| Crystal | Symmetry | Method | Remark | Enthalpy of formation [eV atom⁻¹] |
|---|---|---|---|---|
| Mo2RuCu | No. 225 | PET-OMat-S (machine-learned potential) | - | 0.43 |
| Cd2MgS2Se | No. 44 | r2SCAN | - | -1.06 |
| In2AlP2As | No. 119 | PBEsol | - | -0.30 |
| Be2Si2P3Sb | C2 | PBEsol | - | -0.23 |
| ordered Sn0.25Si0.5Ge0.25 | No. 8 | PET-MAD-S 1.6 (machine-learned potential) | - | 0.10 |
| ordered Rb0.75K0.25I | No. 65 | PET-OMat-S (machine-learned potential) | - | -1.61 |
| Cs3PS3 | R3m | r2SCAN+D3(BJ) | doubtful: it includes the strain energy of another functional's geometry | -1.20 |
| SrCa2Zn | No. 99 | LDA | - | -0.09 |